First-principles data

cubic Cu2AuAl (Fm-3m), under 2.5 GPa by PET-OMat-S (machine-learned potential) (remark: without LO-TO splitting) → highest Γ-point phonon frequency 234 cm-1
monoclinic Cu2Ga2SSe3 (C2) by PET-OMat-S (machine-learned potential) (remark: without LO-TO splitting) → highest Γ-point phonon frequency 304 cm-1
MgCd3Zn2S6 (P3m1) by PET-OMat-S+D3(BJ) (machine-learned potential) (remark: without LO-TO splitting) → highest Γ-point phonon frequency 386 cm-1
Cu2In2S3Se (C2), +1% uniaxial strain along [010] by PBEsol (remark: without LO-TO splitting) → highest Γ-point phonon frequency 310 cm-1
hexagonal WCrAlC (P63mc) by MACE-MPA-0 (machine-learned potential) (remark: without LO-TO splitting) → highest Γ-point phonon frequency 529 cm-1
rhombohedral KLaNBr (R3m), (11-20) biaxial strain, ε = -0.8% by PBEsol (remark: without LO-TO splitting) → highest Γ-point phonon frequency 371 cm-1
trigonal PbCdI4 (P3m1), (0001) biaxial strain, ε = +3.6% by LDA (remark: without LO-TO splitting) → highest Γ-point phonon frequency 132 cm-1
NiSi2 (Fm-3m), +2.4% biaxial strain in the (001) plane, other dimensions held by GFN1-xTB (tight binding) (remark: without LO-TO splitting) → highest Γ-point phonon frequency 164 cm-1
L10 FeNi (P4/mmm), uniaxial strain ∥ [110]: -3% by PET-OMat-S (machine-learned potential) (remark: without LO-TO splitting) → highest Γ-point phonon frequency 286 cm-1
α-GeTe (R3m), -1.6% biaxial strain in the (0001) plane by PET-MAD-S 1.6 (machine-learned potential) (remark: without LO-TO splitting) → highest Γ-point phonon frequency 156 cm-1 [lab value: unstrained GeTe (rhombohedral, R3m): highest zone-centre phonon = 122 cm⁻¹ (A1 mode, Raman)]
cubic CsLiTa2O6 (Fm-3m) by PBE (remark: without LO-TO splitting) → highest Γ-point phonon frequency 845 cm-1
tetragonal HfSnSi2O8 (I-4m2) by PBE (remark: without LO-TO splitting) → highest Γ-point phonon frequency 969 cm-1
tetragonal Pb3Si (P-4m2) by SevenNet-0 (machine-learned potential) (remark: doubtful: it relaxed to a cell whose proportions differ from the given one's by over 8%; without LO-TO splitting) → highest Γ-point phonon frequency 223 cm-1
rhombohedral AgCoOS (R3m) by MACE-MPA-0 (machine-learned potential) (remark: without LO-TO splitting) → highest Γ-point phonon frequency 318 cm-1
Pd3Ag3Sn2 (Pmm2) by PET-OMat-S (machine-learned potential) (remark: without LO-TO splitting) → highest Γ-point phonon frequency 171 cm-1
tetragonal GeSn2N4 (I-42d), under 8 GPa by PET-OMat-S (machine-learned potential) (remark: without LO-TO splitting) → highest Γ-point phonon frequency 749 cm-1